Relaxed structures from a DFT study of interstitial H at the perfect screw dislocation in GaAs (F-43m)

They can include metastable forms and reference structures, such as a clean host or a free molecule. Learned potentials proposed many of the starting structures, and made any amorphous part.

The defect in the dipole's cell (As288Ga288H, charge -1), relaxed in r2SCAN:
577
Lattice="21.2493 -19.6576 2.0034 20.655 19.6576 -2.0062 0 0 16.0337" pbc="T T T"
Ga 30.107 10.27 -0.954
As 13.832 9.348 -0.785
As 27.774 9.49 -0.732
Ga 16.144 10.178 -0.616
Ga 23.119 10.269 -0.557
As 16.146 12.638 -0.591
Ga 25.44 13.578 -0.58
As 18.5 6.114 -0.512
As 25.456 6.195 -0.535
Ga 20.805 6.962 -0.482
As 20.807 9.418 -0.53
As 23.121 12.724 -0.502
Ga 18.458 13.477 -0.487
Ga 18.508 3.656 -0.362
Ga 25.46 3.744 -0.365
As 23.162 2.889 -0.297
As 18.439 15.932 -0.349
Ga 20.744 16.784 -0.303
As 20.662 19.234 -0.057
Ga 23.187 0.439 -0.026
Ga 40.716 0.396 -0.004
Ga 5.861 0.461 0.126
As 25.687 -3.666 0.407
Ga 14.085 -2.932 0.385
As 5.71 2.906 0.383
Ga 35.994 3.63 0.434
Ga 27.993 -2.82 0.503
Ga 29.932 0.598 0.525
As 33.685 2.774 0.627
Ga 8.047 3.634 0.603
As 8.02 6.12 0.732
As 30.407 -6.954 0.837
Ga 11.809 -6.2 0.788
As 11.809 -3.788 0.776
Ga 31.282 6.976 0.915
Ga 10.336 6.912 1.04
As 10.337 9.381 0.968
As 31.291 9.428 0.994
As 9.467 -6.938 1.144
Ga 32.723 -6.168 1.172
As 32.714 -3.692 1.243
As 28.935 6.272 1.243
Ga 12.667 10.152 1.186
As 12.687 2.718 1.299
Ga 28.948 3.853 1.341
As 15 6.062 1.346
Ga 26.6 10.298 1.31
As 17.315 9.367 1.406
As 24.285 9.458 1.435
As 26.607 12.746 1.383
Ga 14.986 13.436 1.408
Ga 14.98 3.59 1.493
As 21.976 6.155 1.535
Ga 17.308 6.906 1.463
Ga 24.282 7.007 1.471
Ga 19.626 10.212 1.47
As 19.624 12.668 1.512
Ga 21.935 13.515 1.521
As 4.779 -3.625 1.601
Ga 35.044 -2.937 1.555
Ga 7.1 -2.734 1.563
As 26.662 2.911 1.618
As 19.69 2.844 1.683
Ga 21.986 3.701 1.682
As 21.908 15.967 1.673
As 10.564 -0.686 1.867
As 34.983 -0.49 1.929
Ga 12.782 0.256 1.885
As 17.473 -0.463 2.014
As 24.329 -0.397 2.02
Ga 2.3 0.428 1.986
Ga 19.757 0.396 1.98
Ga 26.591 0.443 1.968
Ga 37.282 0.376 1.999
As 7.028 -0.305 2.133
As 20.012 -16.813 2.283
Ga 22.323 -15.965 2.302
As 22.191 -3.697 2.298
Ga 17.554 -2.91 2.282
Ga 24.485 -2.84 2.343
As 22.29 -13.508 2.442
As 19.922 -6.992 2.446
As 15.259 -3.753 2.402
As 37.191 2.816 2.376
Ga 4.557 3.712 2.403
Ga 17.636 -12.738 2.491
Ga 24.606 -12.677 2.516
As 17.623 -10.284 2.545
As 24.597 -10.214 2.547
Ga 19.937 -9.446 2.494
Ga 15.276 -6.199 2.544
Ga 22.229 -6.15 2.451
As 15.318 -13.571 2.594
As 26.91 -6.913 2.607
As 29.261 -3.627 2.618
Ga 26.91 -9.374 2.679
As 9.181 2.962 2.744
Ga 12.968 -9.457 2.762
As 12.963 -7.014 2.776
Ga 29.238 -6.106 2.78
Ga 32.485 3.682 2.762
As 32.481 6.135 2.846
Ga 10.647 -2.855 2.857
Ga 29.975 0.677 3.025
As 11.522 6.091 3.117
Ga 30.11 10.257 3.057
As 33.927 -7.053 3.166
Ga 8.28 -6.088 3.219
Ga 11.516 3.618 3.195
As 13.838 9.35 3.236
Ga 31.578 -2.932 3.292
Ga 9.178 0.576 3.305
As 30.134 3.076 3.32
Ga 13.837 6.89 3.311
Ga 27.76 7.046 3.287
As 27.774 9.487 3.286
As 8.312 -3.642 3.427
Ga 16.15 10.174 3.395
As 16.153 12.631 3.423
Ga 25.42 13.552 3.425
As 36.233 -3.765 3.539
As 18.488 6.105 3.497
As 25.457 6.197 3.468
Ga 20.795 6.955 3.525
As 20.797 9.411 3.478
Ga 23.108 10.257 3.452
As 23.104 12.709 3.507
Ga 18.462 13.473 3.525
Ga 3.56 -2.836 3.649
As 16.194 2.79 3.568
Ga 18.497 3.646 3.646
Ga 25.47 3.746 3.588
Ga 38.535 -2.913 3.678
As 23.174 2.891 3.705
As 18.442 15.928 3.666
Ga 20.743 16.784 3.71
As 38.491 -0.46 3.937
As 13.931 -0.508 4.025
As 3.392 -0.397 3.983
As 20.95 -0.426 4.009
As 27.896 -0.323 3.969
Ga 16.241 0.346 3.968
Ga 23.22 0.445 3.994
Ga 33.951 0.378 4.03
Ga 40.777 0.399 3.99
As 20.656 19.233 3.978
Ga 5.671 0.423 4.065
As 31.714 -0.575 4.227
As 23.493 -16.779 4.282
Ga 18.847 -15.997 4.321
As 18.738 -3.731 4.298
Ga 21.03 -2.876 4.272
Ga 18.763 -6.182 4.445
As 25.694 -3.642 4.399
Ga 14.086 -2.935 4.409
As 5.717 2.896 4.4
Ga 36.023 3.642 4.446
As 18.811 -13.543 4.471
As 25.769 -13.487 4.526
Ga 21.125 -12.702 4.455
As 21.111 -10.245 4.497
Ga 23.425 -9.406 4.533
As 16.456 -7.022 4.531
As 23.413 -6.947 4.476
Ga 27.994 -2.773 4.465
Ga 14.158 -12.743 4.645
Ga 16.464 -9.472 4.568
Ga 25.725 -6.104 4.564
As 33.716 2.79 4.623
Ga 28.088 -12.676 4.69
As 14.149 -10.297 4.718
As 28.079 -10.217 4.7
Ga 8.01 3.822 4.677
As 30.412 -6.981 4.838
Ga 11.781 -6.194 4.822
As 11.792 -3.752 4.804
As 7.986 6.248 4.755
Ga 30.405 -9.443 4.921
Ga 31.29 6.968 4.919
As 10.338 9.398 4.979
As 31.294 9.416 5.004
Ga 10.335 6.936 5.051
As 9.453 -6.951 5.158
Ga 32.767 -6.317 5.157
As 32.817 -3.895 5.207
Ga 12.672 10.146 5.216
As 12.702 2.72 5.343
Ga 28.918 3.815 5.34
As 28.948 6.245 5.262
Ga 26.598 10.297 5.322
As 15.002 6.062 5.366
As 17.316 9.367 5.42
As 24.285 9.456 5.443
As 26.6 12.745 5.394
Ga 14.99 13.427 5.422
Ga 7.055 -2.824 5.522
Ga 15.006 3.591 5.519
As 21.976 6.158 5.541
Ga 17.313 6.906 5.477
Ga 24.282 7.004 5.475
Ga 19.628 10.212 5.482
As 19.626 12.668 5.526
Ga 21.937 13.517 5.535
As 4.735 -3.657 5.605
Ga 35.089 -2.966 5.555
As 26.639 2.947 5.619
As 19.699 2.846 5.684
Ga 21.993 3.706 5.679
As 21.907 15.97 5.687
Ga 8.98 0.594 5.797
As 35.162 -0.512 5.912
Ga 26.704 0.507 5.915
As 17.506 -0.47 5.972
As 24.43 -0.383 6.021
Ga 2.285 0.434 6.034
Ga 19.78 0.397 5.962
Ga 37.408 0.374 5.998
As 6.785 -0.406 6.058
Ga 12.833 0.297 6.075
As 20.021 -16.812 6.289
Ga 22.326 -15.966 6.304
As 22.215 -3.686 6.309
Ga 17.573 -2.915 6.283
As 22.293 -13.509 6.448
As 15.282 -3.77 6.399
Ga 24.514 -2.833 6.351
As 37.211 2.806 6.383
Ga 4.54 3.725 6.387
Ga 17.646 -12.733 6.502
Ga 24.606 -12.671 6.522
Ga 19.946 -9.441 6.504
As 19.935 -6.986 6.457
Ga 15.29 -6.218 6.545
Ga 22.244 -6.143 6.459
As 15.329 -13.563 6.61
As 17.633 -10.28 6.557
As 24.591 -10.214 6.552
As 26.898 -6.935 6.603
As 29.217 -3.671 6.585
Ga 26.908 -9.395 6.672
As 9.149 2.908 6.697
Ga 32.519 3.663 6.745
Ga 12.978 -9.489 6.758
As 12.981 -7.052 6.763
Ga 29.221 -6.138 6.772
As 31.756 -0.647 6.766
Ga 10.622 -3.017 6.877
As 32.471 6.118 6.856
Ga 31.564 -3.082 7.098
As 10.687 -0.584 7.089
As 11.504 6.094 7.125
Ga 30.109 10.251 7.066
As 33.933 -7.068 7.207
Ga 8.274 -6.104 7.231
Ga 11.48 3.625 7.195
As 30.143 3.011 7.309
Ga 13.831 6.885 7.328
Ga 27.76 7.042 7.294
As 13.836 9.343 7.258
As 27.775 9.482 7.293
As 8.273 -3.652 7.427
Ga 16.149 10.173 7.409
As 16.15 12.63 7.441
Ga 25.432 13.565 7.441
Ga 29.892 0.642 7.54
As 18.504 6.119 7.508
As 25.455 6.201 7.478
Ga 20.809 6.966 7.536
As 20.806 9.42 7.49
Ga 23.118 10.266 7.462
As 23.115 12.719 7.518
Ga 18.459 13.471 7.539
As 36.238 -3.777 7.561
As 16.236 2.807 7.585
Ga 25.454 3.754 7.61
Ga 38.536 -2.92 7.695
Ga 3.557 -2.828 7.665
As 23.168 2.891 7.709
Ga 18.529 3.665 7.654
As 18.437 15.924 7.684
Ga 20.738 16.78 7.726
Ga 33.873 0.335 7.871
As 14.175 -0.515 8.011
As 38.501 -0.471 7.978
As 3.44 -0.385 8.009
As 20.962 -0.423 8.003
Ga 16.416 0.368 7.96
Ga 23.245 0.443 7.98
Ga 40.768 0.398 8.022
As 20.647 19.228 7.995
As 27.813 -0.402 8.055
Ga 5.732 0.472 8.12
As 23.481 -16.772 8.296
Ga 18.858 -15.993 8.333
As 18.744 -3.729 8.307
Ga 21.038 -2.873 8.279
As 25.705 -3.655 8.41
Ga 14.128 -2.958 8.405
As 5.685 2.923 8.401
Ga 35.999 3.599 8.448
As 18.817 -13.542 8.481
As 25.763 -13.474 8.537
Ga 21.13 -12.701 8.463
As 21.114 -10.246 8.507
Ga 23.427 -9.408 8.544
As 16.458 -7.026 8.543
As 23.415 -6.95 8.487
Ga 18.765 -6.183 8.453
Ga 28.033 -2.863 8.514
Ga 16.462 -9.478 8.578
Ga 25.728 -6.118 8.571
As 33.677 2.733 8.621
Ga 7.989 3.754 8.646
Ga 14.153 -12.748 8.661
Ga 28.066 -12.624 8.731
As 14.141 -10.297 8.739
As 28.07 -10.178 8.722
As 7.992 6.207 8.746
As 30.404 -6.962 8.842
Ga 11.821 -6.283 8.815
As 11.858 -3.868 8.766
Ga 30.406 -9.425 8.931
Ga 31.288 6.963 8.933
As 10.332 9.407 8.986
As 31.291 9.417 9.016
Ga 32.739 -6.222 9.146
Ga 10.328 6.943 9.063
As 9.465 -6.958 9.162
As 32.744 -3.775 9.179
Ga 12.659 10.183 9.216
As 12.729 2.782 9.325
As 28.948 6.228 9.261
Ga 26.613 10.302 9.335
Ga 28.901 3.796 9.366
As 15.015 6.089 9.378
As 17.322 9.378 9.433
As 26.621 12.756 9.401
Ga 14.976 13.451 9.428
Ga 35.051 -2.943 9.542
Ga 15.03 3.626 9.523
Ga 17.325 6.92 9.487
Ga 24.289 7.012 9.49
As 24.295 9.465 9.454
Ga 19.633 10.217 9.493
As 19.626 12.672 9.539
Ga 21.937 13.516 9.546
As 4.746 -3.636 9.615
Ga 7.055 -2.766 9.556
As 26.622 2.934 9.632
As 21.985 6.161 9.551
As 10.704 -0.564 9.678
As 19.711 2.849 9.696
Ga 22.002 3.708 9.695
As 21.906 15.967 9.699
As 35.02 -0.499 9.877
Ga 12.951 0.358 9.892
As 17.537 -0.462 10.012
As 24.391 -0.398 10.037
Ga 2.268 0.434 10.033
Ga 19.811 0.4 9.982
Ga 37.309 0.356 9.985
Ga 26.646 0.503 9.997
As 6.916 -0.329 10.068
As 20.018 -16.812 10.307
Ga 22.321 -15.959 10.322
As 22.213 -3.692 10.318
Ga 17.579 -2.913 10.293
As 15.286 -3.767 10.418
Ga 24.515 -2.849 10.364
As 37.182 2.794 10.398
Ga 4.539 3.723 10.424
As 22.289 -13.504 10.462
Ga 17.636 -12.749 10.511
Ga 24.602 -12.669 10.535
Ga 19.942 -9.45 10.514
As 19.932 -6.994 10.466
Ga 22.24 -6.15 10.47
As 15.316 -13.596 10.617
As 17.627 -10.293 10.566
As 24.592 -10.21 10.566
As 26.902 -6.914 10.622
Ga 15.291 -6.215 10.556
As 29.238 -3.653 10.623
Ga 26.903 -9.369 10.693
Ga 10.635 -2.888 10.696
As 31.726 -0.467 10.747
As 9.175 3.06 10.701
Ga 12.973 -9.476 10.787
As 12.979 -7.032 10.807
Ga 29.231 -6.124 10.79
Ga 32.476 3.645 10.773
As 32.464 6.105 10.865
Ga 9.018 0.649 10.963
Ga 31.551 -2.87 11.094
As 11.52 6.119 11.129
Ga 30.113 10.274 11.075
As 33.91 -7.018 11.195
Ga 8.297 -6.074 11.232
Ga 11.534 3.65 11.226
As 30.106 3.02 11.345
Ga 13.837 6.92 11.337
Ga 27.776 7.018 11.318
As 13.831 9.384 11.263
As 27.787 9.472 11.304
As 8.32 -3.609 11.409
Ga 16.149 10.193 11.416
As 16.143 12.65 11.446
Ga 25.431 13.562 11.445
As 18.503 6.115 11.516
As 25.46 6.201 11.49
Ga 20.808 6.963 11.544
As 20.807 9.417 11.497
Ga 23.118 10.263 11.472
As 23.116 12.714 11.525
Ga 18.456 13.483 11.547
As 36.207 -3.751 11.561
Ga 29.883 0.644 11.619
As 16.229 2.812 11.586
Ga 25.457 3.754 11.64
Ga 38.514 -2.913 11.702
Ga 3.556 -2.834 11.678
As 23.17 2.888 11.724
Ga 18.526 3.659 11.662
As 18.43 15.937 11.69
Ga 20.737 16.786 11.736
Ga 16.316 0.369 11.946
Ga 33.756 0.363 11.896
As 14.036 -0.495 11.97
As 38.452 -0.464 11.973
As 3.391 -0.396 12.006
As 20.962 -0.427 12.024
Ga 23.236 0.439 12.009
Ga 40.746 0.393 12.034
As 20.655 19.234 12.01
As 27.785 -0.39 12.08
Ga 5.667 0.428 12.092
As 23.48 -16.774 12.307
Ga 18.834 -16.004 12.344
As 18.741 -3.732 12.318
Ga 21.036 -2.878 12.289
As 25.694 -3.658 12.434
Ga 14.088 -2.932 12.396
As 5.722 2.902 12.402
As 18.806 -13.55 12.494
As 25.764 -13.476 12.547
Ga 21.121 -12.707 12.477
As 21.108 -10.25 12.52
As 23.41 -6.953 12.501
Ga 18.762 -6.186 12.462
Ga 28.014 -2.849 12.527
Ga 35.973 3.609 12.463
Ga 16.459 -9.48 12.586
Ga 23.423 -9.412 12.557
As 16.456 -7.029 12.552
Ga 25.722 -6.119 12.591
Ga 14.145 -12.764 12.666
Ga 28.074 -12.638 12.723
As 14.142 -10.312 12.744
As 28.075 -10.186 12.724
As 33.653 2.755 12.658
Ga 8.017 3.825 12.697
Ga 11.777 -6.12 12.805
As 11.764 -3.651 12.751
As 7.99 6.254 12.766
Ga 30.407 -9.419 12.943
As 30.405 -6.954 12.856
Ga 31.279 6.958 12.946
As 10.337 9.414 12.996
As 31.287 9.415 13.02
Ga 10.338 6.946 13.076
As 9.464 -6.923 13.177
Ga 32.73 -6.181 13.15
As 32.733 -3.724 13.159
Ga 12.653 10.214 13.228
As 12.732 2.743 13.32
As 28.952 6.191 13.296
Ga 26.608 10.313 13.334
As 15.016 6.08 13.375
As 17.323 9.379 13.434
As 26.619 12.763 13.408
Ga 14.969 13.462 13.437
Ga 9.106 0.471 13.453
Ga 15.016 3.612 13.527
Ga 28.917 3.74 13.454
Ga 17.322 6.92 13.492
Ga 24.286 7.008 13.502
As 24.294 9.462 13.461
Ga 19.634 10.22 13.498
As 19.633 12.676 13.54
As 4.757 -3.65 13.617
Ga 35.036 -2.92 13.561
Ga 7.075 -2.795 13.553
As 21.981 6.158 13.559
Ga 21.945 13.524 13.55
As 19.7 2.846 13.706
As 26.616 2.928 13.658
Ga 21.995 3.704 13.707
As 21.926 15.977 13.7
As 34.966 -0.471 13.879
Ga 12.805 0.279 13.912
As 17.486 -0.462 13.993
As 6.88 -0.377 14.017
H 31.581 -0.071 13.985
Ga 19.764 0.395 13.975
Ga 37.267 0.368 13.989
Ga 26.643 0.498 14.032
As 24.379 -0.393 14.059
Ga 2.302 0.429 14.072
As 20.008 -16.816 14.314
Ga 22.316 -15.969 14.331
As 22.203 -3.693 14.332
Ga 17.551 -2.91 14.29
As 15.258 -3.756 14.411
Ga 24.502 -2.841 14.381
As 37.179 2.804 14.402
Ga 4.554 3.709 14.405
As 22.291 -13.513 14.471
Ga 17.627 -12.746 14.521
Ga 24.606 -12.675 14.548
Ga 19.936 -9.448 14.524
As 19.924 -6.992 14.479
Ga 22.233 -6.15 14.482
As 15.308 -13.587 14.629
As 17.621 -10.289 14.577
As 24.592 -10.218 14.576
As 26.899 -6.933 14.636
Ga 15.276 -6.204 14.554
As 29.223 -3.659 14.646
As 9.167 2.799 14.627
Ga 26.91 -9.394 14.707
Ga 12.961 -9.457 14.766
As 12.957 -7.007 14.763
Ga 29.221 -6.127 14.803
Ga 32.418 3.639 14.819
Ga 10.655 -2.819 14.88
As 10.75 -0.407 14.906
As 32.456 6.104 14.881
Ga 31.564 -3 15.149
As 11.505 6.065 15.13
As 33.893 -6.974 15.216
Ga 11.467 3.576 15.183
Ga 8.289 -6.047 15.253
Ga 13.822 6.882 15.329
Ga 27.758 7.05 15.304
As 8.319 -3.592 15.449
As 31.696 -0.576 15.408
As 30.113 2.856 15.405
As 36.199 -3.739 15.571
As 16.217 2.795 15.597
Ga 38.508 -2.904 15.712
Ga 3.584 -2.825 15.685
As 14.085 -0.502 15.996
As 38.416 -0.455 15.979
As 3.529 -0.381 16.017
As 20.909 -0.426 16.029
Ga 16.338 0.346 15.981
Ga 33.878 0.371 15.986
As 27.775 -0.394 16.064
As 23.487 -16.776 16.315
Ga 18.833 -16.002 16.349
As 18.716 -3.726 16.322
Ga 21.012 -2.876 16.295
As 18.806 -13.548 16.498
Ga 21.12 -12.707 16.481
As 21.108 -10.252 16.526
As 23.407 -6.958 16.508
Ga 18.746 -6.179 16.47
As 25.774 -13.487 16.557
Ga 16.447 -9.471 16.594
Ga 23.422 -9.414 16.564
As 16.437 -7.017 16.559
Ga 25.718 -6.122 16.598
Ga 14.132 -12.747 16.673
As 14.124 -10.286 16.745
Ga 28.087 -12.655 16.765
As 28.08 -10.198 16.751
Ga 30.41 -9.424 16.958
